Calculated properties

LAK on r2SCAN geometries gives an In atom (neighbours O at 2.01, 2.03 and 2.16 Å; H at 1.84 Å; nearest metal Zn at 3.27 Å; 1.84 Å from the defect) at an O vacancy holding two H (charge +2; as one H on metal and a hydroxyl; the missing O was bonded to 2 In and 1 Zn; nearest metals In at 2.1 Å, Zn at 2.1 Å, In at 2.2 Å, Ga at 2.9 Å and Zn at 3.4 Å) in InGaZnO4 (amorphous, quench rate = 3 K/ps) (remark: such values missed their lab check, which had only other elements; a learned potential made the glass) an indium-115 quadrupolar coupling C_Q of -251 MHz and an electric field gradient asymmetry parameter of 0.88.